DFT results

We ran rev-vdW-DF2 on the reaction PH3* → PH2* + H* on Al-terminated RuAl(100) (remark: further bonds break past the saddle) and found that its P-H distance in the transition state (breaking bond) is 3.55 Å, its magnitude of the transition state's imaginary frequency (rigid slab) is 133 cm-1, its net Bader charge on the adsorbate in the transition state is -1.79 e and its zero-point correction to the forward barrier is -0.10 eV.
When bond cleavage in PH3* yielding PH2* and H* on the Mo/N-terminated (001) facet of β-phase Mo2N is calculated with rev-vdW-DF2 (remark: the saddle is mainly another motion than the bond's breaking), the P-H distance in the transition state (breaking bond) is 1.45 Å, the magnitude of the transition state's imaginary frequency (rigid slab) is 90 cm-1, the net Bader charge on the adsorbate in the transition state is -0.05 e and the zero-point correction to the forward barrier is -0.02 eV.
When the reaction PH* → H* + P* on Rh(111) is calculated with rev-vdW-DF2 (remark: the saddle is mainly another motion than the bond's breaking), the P-H distance in the transition state (breaking bond) is 1.46 Å, the magnitude of the transition state's imaginary frequency (rigid slab) is 564 cm-1, the net Bader charge on the adsorbate in the transition state is 0.11 e and the zero-point correction to the forward barrier is -0.04 eV.
We ran rev-vdW-DF2 on H–P bond cleavage in adsorbed PH, leaving H* and P*, on CoAl(110) with mixed Al/Co termination (remark: the saddle is mainly another motion than the bond's breaking) and found that its P-H distance in the transition state (breaking bond) is 1.46 Å, its magnitude of the transition state's imaginary frequency (rigid slab) is 527 cm-1, its net Bader charge on the adsorbate in the transition state is -0.60 e and its zero-point correction to the forward barrier is -0.04 eV.
We ran rev-vdW-DF2 on the reaction PH* → H* + P* on Ir(111) (remark: the saddle is mainly another motion than the bond's breaking) and found that its P-H distance in the transition state (breaking bond) is 1.46 Å, its magnitude of the transition state's imaginary frequency (rigid slab) is 580 cm-1, its net Bader charge on the adsorbate in the transition state is 0.18 e and its zero-point correction to the forward barrier is -0.05 eV.